DFT results

## Cl/Si(100)-(2×1) (two Cl per dimer, one on each atom), one impact of a neutral 75 eV Ar atom, along the surface normal, aimed 0.1 Å off the outermost atom (Cl), line of flight 0.10 Å from Cl located 1.9 Å above the top and 0.67 Å from Si at the top, substrate at 0 K, at maximum projectile force
DFT-r2SCAN results
remark: not checked against measurements; one trajectory, not a mean
potential energy change ΔE_pot from the resting slab and far-off projectile: 38.68 eV

## glassy In2O3, In atom (neighbours O at 2.13, 2.18, 2.20, 2.25 and 2.29 Å; H at 1.89 Å; nearest metal In at 3.21 Å; 1.89 Å from the defect) at an O vacancy holding one H (charge +1; as H on metal; the missing O was bonded to 4 In; nearest metals In at 2.3 Å, In at 2.4 Å, In at 2.5 Å, In at 2.6 Å and In at 3.5 Å)
LAK ΔSCF on r2SCAN geometries results
remark: not checked against measurements; a learned potential made the glass; without the cell's charged background, about 0.2 eV higher per unit of positive charge
In 3d chemical shift in binding energy, referenced to the average of all In sites in the defect-free film: -0.02 eV